Simulation summary

[AM05] LuAuSSe (space group C2/m): hole conductivity effective mass (directional harmonic mean) = 0.306 mₑ
[TASK] NaFeAlH6 (space group No. 149), +1.5% (0001) biaxial strain, out-of-plane dimension fixed (remark: doubtful): hole conductivity effective mass (directional harmonic mean) = 7.141 mₑ
[HSE06] Cs8SeSTe2 (space group No. 10) (remark: doubtful): hole conductivity effective mass (directional harmonic mean) = 2.280 mₑ
[r2SCAN] SrCdSSe (space group No. 160): hole conductivity effective mass (directional harmonic mean) = 0.576 mₑ, Hill-averaged shear modulus G_H = 21.07 GPa, Young's modulus (Voigt–Reuss–Hill average) = 56.50 GPa, second-order elastic constant C11 = 89.26 GPa, second-order elastic constant C12 = 50.76 GPa